Computed values

DFT-r2SCAN predicts that Pt2BeSi3 (space group P-4m2) has a formation energy of -0.50 eV/atom. DFT-r2SCAN predicts that HfMoRe (space group Imma) has a formation energy of -0.31 eV/atom. TASK gives half-Heusler LiZnP a TASK-calculated energy separation between the lowest direct gap and the fundamental gap of 0.84 eV. a calculation of effective masses (r²SCAN on HSE06+D3's structure, without spin-orbit coupling) predicts that YCuTe2 (space group P2/m) has a smallest principal effective mass of holes of 0.24 m_e, a highest hole effective mass in any crystal direction of 0.63 m_e, an energy separation to the next band at the valence band maximum of 0.03 eV, a minimum energy separation to the next conduction band for states near the CBM of 0.61 eV, a smallest separation ΔE_min to the next band for near-edge hole states of 0.00 eV and a larger of mean me* and mean mh* at the r²SCAN level of 0.39 m_e. DFT-PBEsol predicts that La2Mg (space group I4/mmm) has a formation energy of -0.04 eV/atom. r²SCAN+rVV10 gives BaBiI (space group P4/nmm) a net magnetization of 0.00 μB/atom. DFT-PBE predicts that Ca3Au5 (space group P-62m) has a density ρ of 9.78 g/cm³, an E_hull (compound itself excluded from the hull) of -14 meV/atom, an E_coh of 3.38 eV/atom and a N(EF) of 0.32 per eV per atom. HSE06 with spin-orbit coupling predicts that NaAu3Se2 (space group P-3m1) has an offset of the lowest direct bandgap above the fundamental bandgap (HSE06 hybrid functional with spin–orbit interaction) of 0.50 eV and a decrease in the HSE06 bandgap on including SOC of 0.21 eV.